Simulation summary

| Compound | Space group | System | Theory | Remark | Result |
|---|---|---|---|---|---|
| Rh adatom on freestanding h-BN (monolayer) with a four-atom pore, made by removing one N and its three neighbours, with all 6 rim atoms replaced by O | - | - | RPBE on r2SCAN+rVV10 geometries | the same calculation in r2SCAN+rVV10 missed its lab check | binding energy (at its deepest site, against the free atom, positive if bound) 0.43 eV; energy relative to the free atom (at the transition state for passing through) 0.21 eV; energy relative to an adatom on the pristine sheet (at its deepest site) 0.17 eV; energy relative to an adatom on the pristine sheet (at the transition state for passing through) 0.80 eV |
| tricarbonyl(1,3-cyclohexadiene)ruthenium adsorbed on bare β-Mo2N(001) | - | coverage 0.69 per nm², reacted: split into RuC8H8O2 (on Mo and N) and CO (on Mo), 1 Ru-C bond opened | vdW-DF2 | the same calculation in r2SCAN+rVV10 missed its lab check; the surface is metastable, as it has a lower form; other products may be lower | reactive adsorption energy from the gas (negative if exothermic) -1.80 eV |
| WS₂ (2H polytype, P63/mmc) containing 7.7×10²⁰ Ta atoms per cm³ on 4.17% of its W lattice sites | - | ordered uncharged dopants in a bulk layered crystal, r2SCAN+rVV10-optimized lattice of the undoped material, spin-orbit effects ignored | LAK on r2SCAN+rVV10 geometries | not checked against measurements | Fermi level below the valence band edge 0.408 eV; Fermi level below the conduction band edge 1.548 eV |
| bare NiAl (110) substrate | - | C atom (bonded to H and 2 C; one of 3 alike) of intact adsorbed pyridine, adsorbed at an areal density of 1.08/nm² | r2SCAN ΔSCF on r2SCAN+rVV10 geometries | not checked against measurements | initial-state part of the C 1s shift (relative to C bonded to H and 2 C in gaseous pyridine, 1.39 and 1.39 Å from its heavy neighbours, after adding the adsorbate-free surface's work function) 1.83 eV |
| anatase TiO2 with 1 Ca for Ti and 2 F for O in 16 formula units | - | lowest arrangement found, stress-free, space group P-4m2, the ideal anatase cell's axes a ≤ b, single domain at 0 K and fixed strain | GGA-PBEsol | the same calculation in r2SCAN+rVV10 missed its lab check | mean static permittivity 43.7; static permittivity along a 52.5; static permittivity along b 52.5; static permittivity along c 26.1 |
| vacant O site near the boundary between non-crystalline Al₂O₃ and non-crystalline InGaZn₄O₇ | - | 0.1 Å into the amorphous Al2O3 from interface 1, total charge +2, reaction: H in the O vacancy + H on a nearby anion → the vacancy + H2 | r2SCAN + harmonic transition-state theory | one path at one site in one model; an end point may not be fully relaxed; more than one step, with one saddle converged; only H's modes are counted; no tunnelling; not checked against measurements | kinetic isotope effect on the reverse rate, hydrogen over deuterium (at 125 °C) 2.9; kinetic isotope effect on the reverse rate, hydrogen over deuterium (at 400 °C) 2.2 |
| amorphous InGaZnO4 of low density (5.24 g/cm³) | - | Zn atom (neighbours O at 1.98, 1.98, 2.01 and 2.09 Å; nearest metal Zn at 2.80 Å; 4.44 Å from the defect) at interstitial H (charge 0; as H on metal; nearest metals Zn at 1.7 Å, In at 2.2 Å, Zn at 2.5 Å, Ga at 2.8 Å and In at 3.1 Å) | LAK on r2SCAN geometries | a learned potential made the glass; the structure isn't a minimum in HSE06; the isotropic part lacks core polarization; this form is never the stable one in HSE06 | isotropic ⁶⁷Zn hyperfine coupling -3.9 MHz; principal ⁶⁷Zn hyperfine value (smallest in size) -0.6 MHz; principal ⁶⁷Zn hyperfine value (middle in size) -5.1 MHz; principal ⁶⁷Zn hyperfine value (largest in size) -5.9 MHz |
| H-terminated Si₀.₅Ge₀.₅(100)-(2×1) with one H per dimer atom | - | reaction Si-H* + BCl3 → Si-BCl2* + HCl (ligand exchange on a hydrogen-ended surface), surface supercell of 1.22 nm² | ωB97M-V//r2SCAN+rVV10 with a CCSD(T) cluster correction | not checked against measurements; one random arrangement of the alloy | activation barrier (from the adsorbed state) 1.72 eV; transition-state energy (relative to the separated reactants) 1.38 eV; reverse barrier (from the adsorbed products) 1.08 eV; overall barrier (largest rise from any state to a later one, desorption included) 1.72 eV |
| SiH₄ on the hydroxylated (001) facet of monoclinic-phase ZrO₂ bearing 7.5 bridging OH nm⁻² | - | adsorbed without dissociation, 0.93/nm² | r2SCAN+rVV10 | - | deformation energy of the surface 0.01 eV; deformation energy of the adsorbate 0.01 eV; interaction energy of the deformed adsorbate and surface -0.35 eV; nonlocal dispersion term of the adsorption energy -0.17 eV; zero-point energy change on adsorption 0.04 eV; highest harmonic wavenumber of the adsorbate 2261 cm-1 |
| dried amorphous SiO2, with strained, exposed Si and 1.4 free OH per nm² | - | reaction BuSH → SBu* + H* (by S-H scission, opening one of the surface's Si-O bonds; BuSH = butanethiol), 1.45 nm² cell | ωB97M-V//r2SCAN+rVV10 | r2SCAN+rVV10 missed its lab check on barriers; one patch of a glass that a learned potential made; the slab has a lower form | activation barrier (from the adsorbed state) 0.63 eV; transition-state energy (relative to the separated reactants) -0.54 eV |
| the reaction BHOC(CF3)(CHC(CF3)(O))* → BOC(CF3)(CHC(CF3)(O))* + H* on Ru(0001) | - | - | RPBE//rev-vdW-DF2 | - | activation barrier from the adsorbed reactant 0.21 eV |
| gas-phase reaction Ta(NtBu)H(NEtMe)2 → Ta(NtBu)(NEtMe) + HNEtMe | - | - | transition-state theory on PBE0-D3(BJ) | not checked against measurements; the saddle lies below the separated products | log10 of the high-pressure rate constant in s⁻¹ (200 °C) -17.6; log10 of the high-pressure rate constant in s⁻¹ (300 °C) -11.1; log10 of the high-pressure rate constant in s⁻¹ (400 °C) -6.6 |
| gas-phase dissociative electron attachment e⁻ + SiPhF2 → SiF2⁻ + Ph | - | - | ωB97M-V//ωB97X-D3(BJ) | not checked against measurements | thermochemical threshold energy at 0 K 1.82 eV |
| O vacancy with added NH near the interface of amorphous Al2O3 on bixbyite In2O3(001) | - | z = 0.1 Å into amorphous Al₂O₃, with z = 0 at interface 1 | HSE | one site in one model; a nearby site is lower; a lower state of another sort isn't counted; a lower structure may be missing; not checked against measurements | binding energy (positive if bound) relative to a free NH radical (charge +2 before and after) 0.37 eV; binding energy (positive if bound) relative to a free NH radical (Fermi level at the VBM of bixbyite In2O3) 0.37 eV; binding energy (positive if bound) relative to a free NH radical (Fermi level at mid-gap of bixbyite In2O3) 1.36 eV; binding energy (positive if bound) relative to a free NH radical (Fermi level at the CBM of bixbyite In2O3) 3.96 eV |
| an isolated pair of neutral Tc and Pt atoms | - | lowest electronic state found, relative to the separate atoms | scalar-relativistic r2SCAN | not checked against measurements | interaction energy (0.4 Å apart) 7634.7 eV; interaction energy (0.45 Å apart) 5306.7 eV; interaction energy (0.5 Å apart) 3764.8 eV; interaction energy (0.6 Å apart) 2044.5 eV; interaction energy (0.7 Å apart) 1179.7 eV; interaction energy (0.8 Å apart) 690.8 eV |
| zinc-blende AsGa | F4̄3m | complex formed by a Ga vacancy and Y substituting for Ga, lowest-energy structure on the migration pathway | DD-r2SCAN | the same calculation in r2SCAN missed its lab check | lowest principal value of the elastic dipole (positive if it expands the crystal) (charge -3, Fermi level at the valence band top) -4.3 eV; middle principal value of the elastic dipole (positive if it expands the crystal) (charge -3, Fermi level at the valence band top) 3.8 eV; highest principal value of the elastic dipole (positive if it expands the crystal) (charge -3, Fermi level at the valence band top) 4.8 eV |
| product complex (PC) for the ligand exchange RhCl(PF₃)₂(g) + Si₂H₆(g) → RhH(PF₃)₂(g) + SiH₃SiH₂Cl(g) | - | singlet state | PBE0-D3(BJ)//ωB97X-D3(BJ) | not checked against measurements | enthalpy at 298 K relative to the separated reactants -154.8 kJ/mol |
| an adatom of Al on free-standing monolayer PdSe2 (pentagonal) | - | - | HSE | - | most stable charge with Fermi level in mid gap 0.00 e; highest stable charge 1 e; lowest stable charge -1 e |
| a shorted capacitor of tetragonal (P4mm) BaTiO3 (001) between Ir(001) electrodes | - | 16 cation planes thick, ending in TiO2 below and BaO above, fcc Ir strained to fit the film, abrupt single-domain model, polarized away from the top interface, planes counted from the interface that the polarization points away from | r2SCAN+rVV10 | not checked against measurements | density of states at the Fermi level in cation plane 13 0.0040 per eV per cation; density of states at the Fermi level in cation plane 14 0.36 per eV per cation; density of states at the Fermi level in cation plane 15 0.0086 per eV per cation; density of states at the Fermi level in cation plane 16 0.15 per eV per cation |
| NTa₂ | P3̄1m | vacancy-mediated Ti diffusion, substituting for Ta, as a complex with a vacant Ta site | r²SCAN | - | Bader charge of Ti (at the transition state) 0.99 e; magnetic moment of Ti (at the transition state) 0.0 μB; relaxation volume (at the transition state) -4.8 Å³; shortest Ti-N distance (at the transition state) 2.58 Å; shortest Ti-Ta distance (at the transition state) 2.68 Å |
| monoclinic Hf₀.₅Zr₀.₅O₂ (P21/c) containing Nb substituents at 12.5% of cation sites, with charge neutrality kept by cation vacancies at 3.12% of cation sites | - | relaxed lattice parameters and positions (zero stress), one Zr₁₄Hf₁₃Nb₄O₆₄ SQS, no configurational averaging | r²SCAN | not checked against measurements | energy relative to the polar Pca21 phase -63.8 meV per formula unit |
| the reaction SiCl3N(C(CH3)(NCH3))(CH3)* → Me-amd* + SiCl3* on Si-terminated CoSi2(111) | - | Me-amd: N,N'-dimethylacetamidinate | rev-vdW-DF2 | not checked against measurements; a lower, chelated state may have been missed | reaction energy (each species adsorbed separately) -1.29 eV |
| one Sr atom on free-standing graphene with a six-atom hole (one ring) | - | where it lands, in a periodic sheet of 66 atoms | r2SCAN+rVV10 | - | work function (on the atom's side) 4.80 eV |
| CH₂CH* ⟶ CH₂C* + H* at the Si-terminated (011) facet of IrSi (lattice constants b < a < c) | - | - | RPBE//rev-vdW-DF2 | not checked against measurements | reaction energy (each species adsorbed separately) 0.43 eV |
| the second transition state in the aqueous cleavage of the Si-O bond of SiF2-O in the ring SiF2O(SiH2O)3 (a cluster model of SiO2) by F⁻ | - | 3 further explicit waters, etchant at 1 mol/L, associative path; at this point: Si-O forms | B3LYP-D4/C-PCM | - | Si-O distance (bond to the leaving group) 1.699 Å; magnitude of the imaginary frequency 72 cm-1; Si-O distance (forming bond) 2.855 Å; angle between the forming bond and the bond to the leaving group 76 degrees |
| HfO2 | Pca21 | Si on Hf's site next to interstitial H, charge +1, C1 symmetry, local vibrational mode: the 2nd highest of 2, a bend or wag of H across its bond to O | r²SCAN | - | share of the mode's kinetic energy (on the defect's H) 0.93; share of the mode's kinetic energy (on an O 0.98 Å from the defect's H) 0.05 |
| hydroxylated α-Al2O3(0001), with 15.3 bridging OH per nm² | - | adsorbed product of the step Ru(dmbd)(CO)3 → Ru(dmbd)(CO)2* + CO (dmbd = 2,3-dimethylbutadiene), coverage 0.73 per nm² | r2SCAN on r2SCAN+rVV10 geometries | the product may have lower forms | shift of the vacuum level by the adsorbate (relative to the adsorbate-free surface) 0.08 eV |
| surface reaction CH₃NCH₂_ads → CH₂NCH₂_ads + H_ads on single-crystal Cu(111) | - | - | harmonic transition-state theory on RPBE//rev-vdW-DF2 | - | log10 of the forward rate constant in s⁻¹ (200 °C) -2.1; log10 of the forward rate constant in s⁻¹ (300 °C) 0.4; log10 of the forward rate constant in s⁻¹ (400 °C) 2.1; log10 of the backward rate constant in s⁻¹ (300 °C, per site at unit coverages) 8.2; log10 of the reaction probability per collision from the gas (300 °C) -16.4 |
| amorphous In-Ga mixed oxide with a molar In-to-Ga ratio of 1:1 | - | O atom (bonded to 2 In and 1 Ga; 2.35 Å from the defect) at interstitial H (charge +1; as a hydroxyl; nearest metals Ga at 2.5 Å, Ga at 2.6 Å, In at 2.7 Å, In at 3.0 Å and In at 3.0 Å) | r²SCAN | not checked against measurements; a learned potential made the glass; without the cell's charged background, about 0.2 eV higher per unit of positive charge; with the core hole its sign may differ | initial-state O 1s binding-energy shift (relative to its element's mean in the defect-free film) -0.22 eV; initial-state O 1s binding-energy shift (relative to the same atom without the defect) 0.19 eV |
| cyclo[C(CH₂CH₃)CH₂CH₂CH₂CH₂]* on Ru/Si-terminated CsCl-type RuSi(110) | - | - | optB88-vdW//rev-vdW-DF2 | the same calculation in rev-vdW-DF2 missed its lab check | formation energy (against CH4(g) and H2(g)) 4.69 eV |
| the aqueous conversion of [Fe(NO2)(H2O)5]²⁺ (pentagonal bipyramidal, sextet, ligand bound by 2 O) to [Fe(NO2)(H2O)5]²⁺ (octahedral, sextet, ligand bound by 1 N) | - | ligand, in any protonation state: nitrite | LC-ωPBE-D3(BJ)/SMD//B3LYP-D4 with no outer waters | not checked against measurements | standard Gibbs energy change at 25 °C 10.9 kJ/mol |
| the gas-phase dissociative ionization e⁻ + VI → V + I⁺ + 2 e⁻ | - | - | r2SCAN-D4//ωB97X-D3(BJ) | not checked against measurements; includes a large, rough spin-orbit shift; a ground state's spin is unsure | thermochemical threshold energy at 0 K 13.99 eV |